crystal; system; theory; remark; result
amorphous SiO2 with a surface OH density of 4.1 nm⁻²; "N atom (in a molecule with no bond to the surface; bonded to 2 C and Sn; one of 3 alike) of intact adsorbed Sn(NMe2)4, coverage 0.69 per nm²"; HSE06 ΔSCF on r²SCAN+rVV10 geometries; "its lab check passed, but had no case like this; one small patch, and a learned potential made the glass; the surface is metastable, as it has a lower form; at best metastable, as a reacted form is lower"; N 1s XPS peak position on a binding-energy scale zeroed at the adsorbate-free surface's vacuum level and calibrated with one measured line 404.14 eV
bare β-Si3N4(0001); "surface N atom (bonded to 2 Si, and to Si of the adsorbate; 0.1 Å below the adsorbate-free surface's top heavy atom) beside reacted SiCl4 (split into Cl3Si (on N and Si) and Cl (on Si)), coverage 0.67 per nm²"; HSE06 ΔSCF on r²SCAN+rVV10 geometries; "its lab check passed, but had no case like this; the surface is metastable, as it has a lower form; other products may be lower"; "N 1s XPS peak position on a binding-energy scale zeroed at the adsorbate-free surface's vacuum level and calibrated with one measured line 403.97 eV; N 1s chemical shift referenced to the substrate's own N 1s line 1.31 eV"